{"formula": "Cs2CrSnCl6", "sg": "I4/mmm", "xc": "r²SCAN+U+rVV10", "shortest Cr–Cl distance [angstrom]": 2.42, "shortest Sn–Cl distance [angstrom]": 2.75, "shortest Cs–Cl distance [angstrom]": 3.68}
{"formula": "xenotime-type ScPO4", "case": "substitutional sulfur on the oxygen site, Δμ at the growth limit of lowest defect ΔH_f", "xc": "r²SCAN with HSE06 band edges", "E_form at the VBM (q = +3) [eV]": -1.31}
{"formula": "cubic TiRhAs (titanium rhodium arsenide)", "sg": "No. 216", "case": "electrons", "xc": "HSE06+SOC", "S at carrier concentration 1e+18 cm⁻³ and T = 900 K [μV/K]": -861, "S at carrier concentration 1e+19 cm⁻³ and T = 900 K [μV/K]": -665, "S at carrier concentration 1e+20 cm⁻³ and T = 900 K [μV/K]": -468, "S at carrier concentration 1e+21 cm⁻³ and T = 900 K [μV/K]": -283}
{"formula": "orthorhombic Pt2RhSb (platinum rhodium antimonide)", "sg": "No. 65", "xc": "r2SCAN", "electric field gradient V_zz at Pt [×10²¹ V/m²]": -23.2, "η of the EFG at Pt": 0.09}
{"formula": "tetragonal CuAuAl2Te4 (copper gold aluminum telluride)", "sg": "No. 82", "xc": "r²SCAN+rVV10", "electric field gradient V_zz at Au [×10²¹ V/m²]": 1.02, "η of the EFG at Au": 0.00}
{"formula": "trigonal CsMnScCl6 (cesium manganese scandium chloride)", "sg": "No. 149", "xc": "r²SCAN+SOC", "μ_orb of Mn (spins ∥ c) [μ_B]": 0.005, "orbital magnetic moment of manganese with spins along [1 −1 0] [μ_B]": 0.004}
{"formula": "Fe4Co3Ir", "sg": "P4/mmm", "xc": "r²SCAN+SOC", "MAE per unit volume [MJ/m³]": 0.10, "magnetocrystalline anisotropy energy [meV per magnetic atom]": 0.0087}
{"formula": "amorphous Al0.9La0.1O1.5/Ge7Sn interface", "xc": "r2SCAN", "remark": "a learned potential made the glass; this method failed its lab check", "insulator mass density ρ [g/cm³]": 3.393, "relative permittivity of the insulating film at optical frequencies": 2.827}